crystal  case  theory  remark  log10 of the reaction probability per collision from the gas (300 °C, if the layer doesn't block it)
reaction Ru(dmpd)2* → Ru(dmpd)* + dmpd* on Ru(0001) precovered with 3.8 NH per nm²  1.59 nm² cell, dmpd: 2,4-dimethylpentadienyl  harmonic transition-state theory on RPBE//rev-vdW-DF2  the path may rise further; any barrier to entering the layer is left out; only an estimate, as no saddle converged; may be too fast, as any rise to the separated fragments isn't counted  -26.0